First-principles data

Compound, Symmetry, System, Method, Remark, Substitution energy [eV]
pentatungsten trisilicide (W5Si3), C2/c, "Ag(W) (15-fold site), 1 in every 20 substituted", r2SCAN+SOC, doubtful: it includes the strain energy of another functional's geometry, 1.9
HfNb2Mo3, P4/mmm, "Mn(Nb), 1 in every 8 substituted", SevenNet-0 (machine-learned potential), -, 0.7
Ag6GeSO8, I41/amd, "Pb(Ag) (4-fold site), 1 in every 12 substituted", DFT-HSE06, doubtful: it includes the strain energy of another functional's geometry, -1.2
SbTe, P-3m1, "Pd(Sb) (site 2 of 3), 1 in every 24 substituted", r2SCAN+D3(BJ), -, 0.1
Zn2Si3O8, C2/m, "Cd(Zn), 1 in every 6 substituted", DFT-PBEsol, -, 1.6
ScZr3Sn2, P-4m2, "Si(Sn), 1 in every 8 substituted", BEEF-vdW, doubtful: it includes the strain energy of another functional's geometry, -0.5
chalcopyrite AgGaSe2, I-42d, "Te substituting for Se, 1 in 16", DFT-r2SCAN, -, 0.5
HgZn5Se6, P1, "Al(Zn) (site 1 of 5), 1 in every 20 substituted", PBEsol+D3, doubtful: it includes the strain energy of another functional's geometry, 0.6
orthorhombic zinc silicon nitride, Pna21, "S(N) (site 2 of 2), 1 in every 16 substituted", PET-MAD-S 1.6 (machine-learned potential), -, 1.8
Cr23C6, Fm-3m, "Fe(Cr) (12-fold site), 1 in every 23 substituted", DFT-HSE06, -, -0.3
Mg2HfZrN4, P2/m, "Ga(Mg) (site 1 of 2), 1 in every 8 substituted", AM05, doubtful: it includes the strain energy of another functional's geometry, 2.4
kesterite-type CZTS, -, "Bi(S), 1 in every 16 substituted", DFT-HSE06, doubtful: it includes the strain energy of another functional's geometry, 2.6
Ti4Ni3, R-3, "Mn(Ti) (site 1 of 3), 1 in every 16 substituted", DFT-HSE06, -, -0.1
Sn2S3Te, P1, "Cl(Te) (site 1 of 2), 1 in every 4 substituted", r2SCAN+D3(BJ), -, -1.4
Ge, P43212, "Sn substituting for Ge (site 1 of 2), 1 in 48", DFT-PBEsol, -, 0.3
MgTl2MnF6, Fm-3m, "Cl(F), 1 in every 18 substituted", SOGGA, doubtful: it includes the strain energy of another functional's geometry, 2.5
Sc2Te3, P-1, "Bi substituting for Te (4-fold site), 1 in 18", MACE-MPA-0 (machine-learned potential), -, 1.8
zinc-blende GaN, F-43m, "Sb substituting for Ga, 1 in 16", WC, -, 4.7
Ba2IrO4, I4/mmm, "P(Ir), 1 in every 5 substituted", PET-MAD-S 1.6 (machine-learned potential), -, -4.0
A15 Ta3Sn, -, "Zn(Ta), 1 in every 24 substituted", optPBE-vdW, -, 0.5
KCu2NbSe4, Pm, "Te substituting for Se (next to 1 Cu and 1 Nb), 1 in 16", DFT-r2SCAN, -, 0.7
Cu2HgSnSe2Te2, C2, "Bi substituting for Se, 1 in 8", DFT-r2SCAN, -, 1.4
Sr6AgCu, P-31c, "Pt substituting for Ag, 1 in 4", DFT-HSE06, -, -1.9
pyrochlore manganese pyroantimonate, -, "F(O) (4-fold site), 1 in every 28 substituted", DFT-r2SCAN, not the ground state, -1.1
Sc3GeN, Cmcm, "Hf(Sc) (14-fold site), 1 in every 18 substituted", MACE-MPA-0 (machine-learned potential), -, 0.1
Rb₂ZrBr₆, I4/m, "potassium replacing rubidium, 1-in-8 replacement", PET-OMat-S (machine-learned potential), -, 0.1
Mn3Fe2Ge3, P63/mcm, "Os(Fe), 1 in every 8 substituted", vdW-DF-cx, doubtful: it includes the strain energy of another functional's geometry, 0.9
strontium titanate (SrTiO3), R-3c, "Ba(Sr), 1 in every 8 substituted", DFT-HSE06, doubtful, 0.3
Ca3PdGa3Ge2, P31m, "Si substituting for Ge, 1 in 6", DFT-r2SCAN, -, 0.4
In2Ga5Sb7, P1, "Sn(Sb) (site 5 of 7), 1 in every 14 substituted", AM05, doubtful: it includes the strain energy of another functional's geometry, 0.6
pseudobrookite-type magnesium dititanate, -, "Ir(Mg), 1 in every 6 substituted", DFT (LDA), doubtful: it includes the strain energy of another functional's geometry, 7.9
SiTe2, -, "Sn substituting for Si in a sheet, 1 in 8", BLYP, doubtful: it includes the strain energy of another functional's geometry, -0.1